DFT results

1. tetragonal Ba1 Mg1 Zn1 [#129], on the lattice of BaMgAu: LDA (remark: doubtful: the average over energy may be far from the value at the Fermi level itself, and can even change the other way) N(E) within ~0.2 eV of E_F 0.718 states/eV per atom
2. orthorhombic Rh2 Ta1 [#63]: PBEsol+SOC N(E) within ~0.2 eV of E_F 0.813 states/eV per atom
3. cubic Nb1 Rh7 [#225]: rev-vdW-DF2 N(E) within ~0.2 eV of E_F 1.030 states/eV per atom
4. cubic Cu1 Pd1 Ti1 Y1 [#216]: optB88-vdW N(E) within ~0.2 eV of E_F 1.317 states/eV per atom, ⟨v_F⟩ 2.497 10⁵ m/s, spin polarization near E_F 36.34 %, maximum site-projected spin moment 0.696 μB
5. cubic Ni1 P1 Si1 [#216]: HSE06 N(E) within ~0.2 eV of E_F 0.407 states/eV per atom, ⟨v_F⟩ 7.338 10⁵ m/s
6. tetragonal Ag1 Al2 Zn1 [#123]: LDA N(E) within ~0.2 eV of E_F 0.332 states/eV per atom
7. tetragonal In2 Nb1 Rh3 [#123]: HSE06 N(E) within ~0.2 eV of E_F 0.412 states/eV per atom, Hill shear modulus 74.90 GPa, aggregate Young's modulus Y (VRH) 198.4 GPa, C11 265.7 GPa, C12 136.8 GPa, C13 155.9 GPa
8. tetragonal Fe4 Pd5 [#139]: mBEEF N(E) within ~0.2 eV of E_F 0.861 states/eV per atom, spin polarization near E_F -69.10 %, maximum site-projected spin moment 3.250 μB
9. tetragonal C1 Hf2 N3 Zr2 [#123], on the lattice of Hf2Nb2CN3: r²SCAN-L N(E) within ~0.2 eV of E_F 0.263 states/eV per atom
10. monoclinic C3 Ge1 Si3 Sn1 [#6]: LDA N(E) within ~0.2 eV of E_F 0.086 states/eV per atom
11. tetragonal Al1 Mo1 Ru2 [#123]: LDA N(E) within ~0.2 eV of E_F 0.561 states/eV per atom, ⟨v_F⟩ 5.094 10⁵ m/s
12. orthorhombic Al2 Ru3 Ta1 [#65]: r2SCAN N(E) within ~0.2 eV of E_F 0.304 states/eV per atom, Drude plasma energy ħω_p averaged over directions 4.364 eV, (ρλ)_avg over directions 16.44 10⁻¹⁶ Ω m²
13. monoclinic Ag1 Mo1 [#11]: SCAN N(E) within ~0.2 eV of E_F 0.489 states/eV per atom
14. tetragonal Ge2 Sn1 Te2 Ti1 [#99], +1.2% uniaxial strain along [001]: PBEsol N(E) within ~0.2 eV of E_F 0.438 states/eV per atom, E_strained − E_unstrained 0.730 meV per atom, uniaxial stress σ (positive in tension) 0.847 GPa
15. orthorhombic Mn1 Nb2 Zr1 [#71]: r2SCAN N(E) within ~0.2 eV of E_F 0.719 states/eV per atom, ⟨v_F⟩ 4.313 10⁵ m/s
16. orthorhombic Cd1 Cu2 S2 Sn1 Te2 [#42]: PBEsol N(E) within ~0.2 eV of E_F 0.086 states/eV per atom, Hill shear modulus 20.81 GPa, aggregate Young's modulus Y (VRH) 56.00 GPa, Poisson's ratio from the Hill-averaged bulk and shear moduli 0.345, longitudinal sound speed in the polycrystalline material 3.942 km/s, transverse wave speed c_T in a polycrystalline solid 1.915 km/s